{"formula": "BiSbSe3", "case": "sheet", "xc": "r2SCAN", "lattice parameter a [Å]": 4.096, "thickness excluding van der Waals radii [Å]": 6.932}
{"formula": "S3SeWZr", "sg": "P3m1, No. 156", "case": "Re replacing W, 1/4 substitution", "xc": "rev-vdW-DF2", "lattice parameter a [Å]": 3.380, "cell length c [Å]": 12.43, "avg. dopant–NN distance (6 neighbors) [Å]": 2.445, "change in average atomic volume [%]": -0.414}
{"formula": "N3Sc2V", "sg": "P-3m1, No. 164", "xc": "LDA", "lattice parameter a [Å]": 3.024, "cell length c [Å]": 7.421, "density ρ [g cm⁻³]": 5.165, "average nearest-neighbour interatomic distance [Å]": 2.123, "min. internuclear distance [Å]": 2.072}
{"formula": "Fe2CoNi", "sg": "I-4m2", "xc": "PBEsol", "lattice parameter a [Å]": 3.469, "cell length c [Å]": 7.212, "density ρ [g cm⁻³]": 8.776, "average nearest-neighbour interatomic distance [Å]": 2.453, "min. internuclear distance [Å]": 2.453}
{"formula": "ordered GeS0.25Se0.5Te0.25", "sg": "Pm, No. 6", "case": "Bi replacing Te, 1/4 substitution", "xc": "r²SCAN+rVV10", "lattice parameter a [Å]": 4.520, "b-axis length [Å]": 3.832, "cell length c [Å]": 11.15, "avg. dopant–NN distance (3 neighbors) [Å]": 2.808, "change in average atomic volume [%]": 0.013}
{"formula": "GaAlO3", "sg": "R3c", "xc": "PBEsol", "lattice parameter a [Å]": 4.890, "cell length c [Å]": 13.20}
{"formula": "Ga2SeS", "sg": "P3m1", "xc": "PBE+D3(BJ)", "lattice parameter a [Å]": 3.696, "cell length c [Å]": 15.61}
{"formula": "cesium nickel chloride (CsNiCl3)", "sg": "P63/mmc, No. 194", "xc": "PBEsol", "lattice parameter a [Å]": 7.100, "cell length c [Å]": 5.849, "experiment": "a = 7.18, c = 5.93 Å (hexagonal)"}
{"formula": "In2Ga2AsSb3", "sg": "Cm", "xc": "r2SCAN", "lattice parameter a [Å]": 14.63, "b-axis length [Å]": 4.399, "cell length c [Å]": 7.659, "density ρ [g cm⁻³]": 5.536, "average nearest-neighbour interatomic distance [Å]": 2.609, "As–neighbour distance averaged over the 4 closest atoms [Å]": 2.623}
{"formula": "ordered Hf0.5Ti0.5GaAs", "sg": "C2, No. 5", "xc": "PBEsol", "lattice parameter a [Å]": 5.111, "b-axis length [Å]": 8.645, "cell length c [Å]": 5.143}
{"formula": "rock-salt SnSe", "sg": "Fm-3m", "xc": "r2SCAN", "lattice parameter a [Å]": 6.019, "experiment": "a = 6.02 Å (halite, 298 K)"}
{"formula": "ordered CaTe0.75Se0.25", "sg": "Pm-3m, No. 221", "xc": "PBEsol", "lattice parameter a [Å]": 6.198}